Computed values

Compound, System, Theory, Result
Ca-doped antipolar orthorhombic Pbca ZrO2 with 3.12% Ca on the cation sites and 1.56% charge-compensating O vacancies on the O sites, "εxx = εyy = -2% referred to the polar phase's (111) plane, this phase's own lowest-energy orientation, one SQS realization, Zr31CaO63", r²SCAN+rVV10, mean net Bader charge of Ca 1.57 e; mean net Bader charge of Zr 2.68 e; mean net Bader charge of O -1.34 e
polar Pca2₁ HfO2 containing Ca on 3.12% of cation sites together with compensating O-site vacancies on 1.56% of O sites, "(001) film, εxx = εyy = -3%, single SQS cell (Hf31CaO63)", r²SCAN+rVV10, mean net Bader charge of Ca 1.56 e; mean net Bader charge of Hf 2.72 e; mean net Bader charge of O -1.36 e
Ca-doped antipolar orthorhombic Pbca Hf0.5Zr0.5O2 with 3.12% Ca on the cation sites and 1.56% charge-compensating O vacancies on the O sites, "εxx = εyy = +1% referred to the polar phase's (111) plane, this phase's own lowest-energy orientation, one SQS realization, Zr16Hf15CaO63", r²SCAN+rVV10, mean net Bader charge of Ca 1.59 e; mean net Bader charge of Hf 2.73 e; mean net Bader charge of Zr 2.69 e; mean net Bader charge of O -1.36 e